| Crystal | Symmetry | System | Functional | Calculated band gap Eg [eV] |
|---|---|---|---|---|
| MgCd2Zn4O7 | Cm | +1% biaxial strain in the (001) plane | PBE0 | 2.8 |